Task: estimate the r2SCAN result for hexagonal LiSm$_{3}$SiTe$_{3}$S$_{4}$ [P6$_{3}$].
Answer: volumetric mass density 5.56 g/cm^3 and energy relative to competing phases 30 meV atom⁻¹

Task: estimate the r2SCAN result for CrB-type niobium monoboride.
Answer: volumetric mass density 7.54 g/cm^3, energy relative to competing phases -49 meV atom⁻¹, E$_{coh}$ per atom 7.14 eV/atom and electronic density of states at the Fermi level N(E$_{F}$) 0.23 per eV per atom
When it is measured, the density is 7.57 g/cm³ (δ, orthorhombic, theoretical density).